According to DFT-r2SCAN, KNa₂NiO₃ (Cmcm) has a net spin moment of 0.00 Bohr magnetons per atom.

At the DFT-PBEsol level, Si₃GeSn₂ (I4̄m2) (at 1 GPa) shows a cell parameter a of 4.111 Å, a lattice parameter c of 17.48 Å, a crystallographic density Dx of 4.433 g/cc, an average nearest-neighbor distance ⟨dNN⟩ of 2.500 Å, a minimum first-shell distance around Ge of 2.441 Å and a longest Ge–neighbour distance in the first coordination sphere of 2.441 Å.

At the DFT-PBEsol level, L12 Pd₃Sn (Pm3̄m) (+1% uniaxial deformation along [111]) shows an E_strained − E_unstrained of 0.992 meV atom⁻¹ and a σ (uniaxial, tension positive) of 2.131 GPa.

At the DFT-r2SCAN level, ordered Ta₀.₅Nb₀.₅O₂ (I4₁md) (remark: doubtful: it includes the strain energy of another functional's geometry) shows an E_form of -2.75 eV per atom.